DFT results

compound  space group  case  theory  remark  isotropic ⁶⁷Zn hyperfine coupling a [MHz]  axial ⁶⁷Zn hyperfine coupling b (A∥ = a + 2b) [MHz]
hexagonal lanthanum oxide  -  Zn atom occupying a La lattice site (Zn_La), charge -2, spin 1/2, about Cs symmetry, nucleus: Zn with 3 O at 2.13 to 2.14 Å, part of the defect and with the most spin  HSE06  this charge is never the stable one; the isotropic part lacks core polarization  846  9.20
IGZO  P2/m, #10  vacancy–N defect pair (v_In–N_O), Ga and Zn ordered in rows, charge +1, spin 1/2, on the In site with 6 O at a mean 2.19 Å and the O site with 1 Ga and 3 In at a mean 2.15 Å, about C1 symmetry, nucleus: Zn with 4 O at 1.93 to 2.16 Å, 3.84 Å from the atom with the most spin  DD-PBE0 on HSE06 geometries  the isotropic part lacks core polarization  1.73  0.25